First-principles data

crystal	symmetry	functional	width of hyperbolic range [eV]	mean interband ε2 from 800 to 2500 nm
Ba₂Zn₁₅In₂	R3̄m, #166	r2SCAN	0.00	70